Simulation summary

* BaMoWO₆ [No. 162]: DFT (r2SCAN) theoretical density 6.117 g/cm^3, average distance from each atom to its closest neighbor 2.044 Å, unit-cell edge length a 5.384 Å, lattice parameter c 11.10 Å
* C₉H₃I₂NO₂S [No. 15]: r2SCAN+D3(BJ) theoretical density 2.724 g/cm^3, average distance from each atom to its closest neighbor 1.364 Å, unit-cell edge length a 19.17 Å, lattice constant b 6.190 Å, lattice parameter c 19.48 Å, β (conventional cell) 110.9 degrees